Calculated properties

C8H32N4O16P4 in I-4 (at 4 GPa) was studied in r2SCAN+D3(BJ), where its lowest optical phonon at the zone centre (negative if imaginary) equals 62.56 cm⁻¹.
Lu2NiO6V in R-3 was studied in r²SCAN, where its energy of formation equals -2.92 eV/atom.